Within MACE-MPA-0 (machine-learned potential), Pt₂ZnAg [P4/mmm] is found to have a lowest q = 0 optical phonon frequency ν_opt (minus sign if imaginary) of 87.42 cm^-1. Within DFT-LDA, Cs₂S [Fm3̄m] is found to have a lowest q = 0 optical phonon frequency ν_opt (minus sign if imaginary) of 66.32 cm^-1 and an average electronic part of the relative permittivity of 3.882. RbVCrO6 [Imma] was studied in PET-OMat-S (machine-learned potential), where its lowest q = 0 optical phonon frequency ν_opt (minus sign if imaginary) equals -487.7 cm^-1. Within PET-OMat-S (machine-learned potential), HfWO₅ [Amm2] is found to have a lowest q = 0 optical phonon frequency ν_opt (minus sign if imaginary) of -26.00 cm^-1. Within GGA-PBE, TiCoSi [P6̄2m] (under biaxial strain of +1% in the (0001) plane, other dimensions fixed) is found to have a lowest q = 0 optical phonon frequency ν_opt (minus sign if imaginary) of 90.66 cm^-1. CdZn₆Se₃Te₄ [R3m] was studied in Stillinger-Weber (force field), where its lowest q = 0 optical phonon frequency ν_opt (minus sign if imaginary) equals 25.01 cm^-1. Nb₆AlSiC₄ [P6̄m2] was studied in MACE-MPA-0 (machine-learned potential), where its lowest q = 0 optical phonon frequency ν_opt (minus sign if imaginary) equals 62.47 cm^-1. Within SevenNet-l3i5 (machine-learned potential), Ca₂ZrTiO₆ [P4/mmm] is found to have a lowest q = 0 optical phonon frequency ν_opt (minus sign if imaginary) of -212.6 cm^-1. tiemannite (HgSe) (biaxially strained by -2.4% in the (111) plane) was studied in GGA-PBEsol, where its lowest q = 0 optical phonon frequency ν_opt (minus sign if imaginary) equals 133.1 cm^-1. 3C-GaP (under biaxial strain of -3% in the (001) plane, other dimensions fixed) was studied in PBEsol+D3(BJ), where its lowest q = 0 optical phonon frequency ν_opt (minus sign if imaginary) equals 404.2 cm^-1. Within PET-OMat-S (machine-learned potential), Al₄N₃P [Amm2] is found to have a lowest q = 0 optical phonon frequency ν_opt (minus sign if imaginary) of 165.0 cm^-1. Within MACE-MPA-0 (machine-learned potential), Ta₃Nb₃C₂B₄ [P3̄m1] is found to have a lowest q = 0 optical phonon frequency ν_opt (minus sign if imaginary) of 87.80 cm^-1.